LAK gives a neutral S-on-Se antisite (site 2 of 3) in Hf2Ta2S5Se3 (P3m1) (36-atom cell) a density of states within about 0.4 eV of the Fermi level of 0.327 states/eV per atom.
PBEsol predicts that Ga substituting for Ge in Sc3ZnAl3Ge2 (P31m) (1 in 6) has a density of states within about 0.4 eV of the Fermi level of 0.490 states/eV per atom.
r2SCAN gives a substitutional In impurity at the Mg site in Ca<sub>4</sub>MgAg (P4/mmm, tetragonal) (doped with 11.1% indium) a density of states within about 0.4 eV of the Fermi level of 0.825 states/eV per atom.
PBEsol predicts that a neutral Mg-on-La antisite defect (12-fold site) in MgLa<sub>3</sub>Ag<sub>4</sub> (P4/mmm, tetragonal) (calculated in a cell of 32 atoms) has a density of states within about 0.4 eV of the Fermi level of 0.878 states/eV per atom.
PBEsol predicts that purple plague (AuAl2) (Fm-3m) has a density of states within about 0.4 eV of the Fermi level of 0.300 states/eV per atom.
HSE06 gives a substitutional Au impurity at the Rh site in V<sub>4</sub>Rh<sub>4</sub>Co (I4/mmm, tetragonal) (1/12 substitution) a density of states within about 0.4 eV of the Fermi level of 0.566 states/eV per atom.
r2SCAN predicts that Zr5Zn2Sn (Fmmm) has a density of states within about 0.4 eV of the Fermi level of 1.256 states/eV per atom.
HSE06 gives Ti<sub>3</sub>TaPt<sub>2</sub>Al<sub>6</sub> (Imm2, orthorhombic) a density of states within about 0.4 eV of the Fermi level of 0.428 states/eV per atom.
HSE06 predicts that a substitutional K impurity at the Sr site in SrZn<sub>2</sub>Al<sub>6</sub> (P4/mmm, tetragonal) (1/4 substitution) has a density of states within about 0.4 eV of the Fermi level of 0.349 states/eV per atom.
SOGGA gives a neutral Pt-on-Al antisite defect (site 1 of 5) in Pt<sub>3</sub>Cu<sub>2</sub>Al<sub>10</sub> (C2/m, monoclinic) (calculated in a cell of 45 atoms) a density of states within about 0.4 eV of the Fermi level of 0.372 states/eV per atom.
HSE06 predicts that Co substituting for Pt in HfPtGe (P31m) (1 in 9) (remark: doubtful: the cells may differ in a second way, such as a distortion that only some of them made, so their differences needn't come from the stated change) has a density of states within about 0.4 eV of the Fermi level of 0.281 states/eV per atom.
r2SCAN gives a neutral vacancy on the C sublattice (site 3 of 3) in HfNb<sub>5</sub>C<sub>3</sub>N<sub>3</sub> (P3m1, trigonal) (calculated in a cell of 48 atoms) a density of states within about 0.4 eV of the Fermi level of 0.323 states/eV per atom.
HSE12s gives a substitutional Ta impurity at the Sc site in ScCu<sub>5</sub> (F-43m, cubic) (1/4 substitution) a density of states within about 0.4 eV of the Fermi level of 0.386 states/eV per atom.
r²SCAN+rVV10 predicts that a substitutional Fe impurity at the Al site in Nb<sub>4</sub>AlC<sub>3</sub> MAX phase (doped with 25% iron) has a density of states within about 0.4 eV of the Fermi level of 0.359 states/eV per atom, a spin polarisation near the Fermi level of -3.93 %, a net spin moment of the cell of 2.673 μB and a largest spin moment on one atom of 2.958 μB.
rev-vdW-DF2 predicts that a neutral W-on-Se antisite defect (site 3 of 4) in Nb<sub>2</sub>WMoSe<sub>8</sub> (P-6m2, hexagonal) (calculated in a cell of 36 atoms) has a density of states within about 0.4 eV of the Fermi level of 0.342 states/eV per atom.
r²SCAN+rVV10 predicts that Mo substituting for W (site 1 of 2) in W2VSnS8 (Cm) (1 in 4) has a density of states within about 0.4 eV of the Fermi level of 0.429 states/eV per atom.
WC predicts that Au substituting for Co (site 2 of 3) in CoFe (P-3m1) (1 in 18) has a density of states within about 0.4 eV of the Fermi level of 0.902 states/eV per atom, a spin polarisation near the Fermi level of -59.37 %, a net spin moment of the cell of 76.5 μB and a largest spin moment on one atom of 2.651 μB.
r²SCAN+D3(BJ) gives a substitutional In impurity at the Nb site (site 2 of 2) in NbSe<sub>2</sub> (P6<sub>3</sub>/mmc, hexagonal) (1/12 substitution) a density of states within about 0.4 eV of the Fermi level of 0.569 states/eV per atom.
PBEsol predicts that a substitutional Pd impurity at the Ag site (next to 4 Ag and 8 Al) in Ag<sub>3</sub>Al<sub>5</sub> (P-4m2, tetragonal) (1/12 substitution) has a density of states within about 0.4 eV of the Fermi level of 0.364 states/eV per atom.
PBEsol gives the neutral Cl self-interstitial in La<sub>4</sub>InCl<sub>5</sub> (P-1, triclinic) (calculated in a cell of 30 atoms) a density of states within about 0.4 eV of the Fermi level of 0.513 states/eV per atom.
r²SCAN+rVV10 gives P substituting for Se (next to 1 Ga and 3 Ni) in Ni5GaSe8 (I-4m2) (1 in 16) a density of states within about 0.4 eV of the Fermi level of 0.589 states/eV per atom.
r2SCAN gives Pd substituting for Co (next to 4 Co and 8 Ni) in WCo3Ni4 (I4/mmm) (1 in 12) a density of states within about 0.4 eV of the Fermi level of 0.823 states/eV per atom, a spin polarisation near the Fermi level of -39.72 %, a net spin moment of the cell of 24.62 μB and a largest spin moment on one atom of 2.118 μB.
HISS predicts that a neutral vacancy on the Nb sublattice in Ti<sub>2</sub>NbGe<sub>2</sub> (P4/mbm, tetragonal) (calculated in a cell of 40 atoms) has a density of states within about 0.4 eV of the Fermi level of 0.402 states/eV per atom.
WC gives luzonite Cu<sub>3</sub>AsS<sub>4</sub> a density of states within about 0.4 eV of the Fermi level of 0.238 states/eV per atom.